Calculated properties

Crystal, System, Method, Remark, Result
a free-standing (001) film of 2 cation layers cut from polar orthorhombic (Pca21) HfO2, "polar axis c, with 2 H2O taken up on each face per 26 Å² cell, faces named by its polarization as cut", PBEsol on r²SCAN+rVV10 geometries, "the same calculation in r2SCAN+rVV10 missed its lab check; the film left that phase as it relaxed, and what it became depends on the search; rough, as the bare film leaves this phase", reaction energy per H2O taken up by the bare film (negative if exothermic) -1.331 eV
amorphous In-Ga-Zn-O (In:Ga:Zn = 2:3:1), "In atom (neighbours O at 2.03, 2.09, 2.11, 2.13 and 2.43 Å; nearest metal Ga at 3.14 Å; 2.42 Å from the defect) at an O vacancy (charge +1; the missing O was bonded to 2 In, 1 Ga and 1 Zn; nearest metals Zn at 1.6 Å, In at 1.9 Å, In at 2.4 Å, Ga at 2.6 Å and Ga at 3.7 Å)", LAK on r²SCAN geometries, a learned potential made the glass; it may ionize in a larger cell; this form is never the stable one in HSE06, spin-up minus spin-down s-electron count in the atomic PAW sphere 0.002 electrons; p spin population ρp inside the atom's PAW sphere -0.001 electrons; spin-up minus spin-down d occupation in the atom's PAW sphere 0.000 electrons